Zr substituting for Ni at the Σ3 (112)[1-10] symmetric tilt grain boundary in CsCl-type NiAl, one solute atom per 0.80 nm²; DFT-r2SCAN (remark: not checked against measurements); lowest segregation energy, referenced to a substitutional site in bulk NiAl (negative values favour segregation) -0.97 eV
Cl on the Ni site at the coincidence interface between NiAl(110) and Ta-terminated TaN(0001) in the WC structure, interfacial solute density of one atom per 1.51 nm², 13:20 surface cells in coincidence at 16.1°, TaN side strained by 1.5% and -0.6%; DFT-PBEsol (remark: not checked against measurements; an idealized interface, with no sites tried inside the TaN); lowest segregation energy, referenced to a substitutional site in bulk NiAl (negative values favour segregation) -1.42 eV